- LaYNi4Sn2 [P-6m2]: DFT (r2SCAN) volume 18.9 A^3/atom
- SrCo2Si2 [Fddd]: DFT (r2SCAN) electronic density of states at the Fermi level N(EF) 0.44 per eV per atom
- C11H7Br2N5O6 [P-1]: r²SCAN+rVV10 dNN(H–N) 1.01 Å, dNN(H–O) 1.03 Å, dNN(C–H) 1.08 Å, dNN(C–O) 1.22 Å, dNN(O–N) 1.22 Å, dNN(C–N) 1.30 Å
- Ag3MnSc3Se8 [R-3m]: DFT (r2SCAN) ΔHf -1.10 eV per atom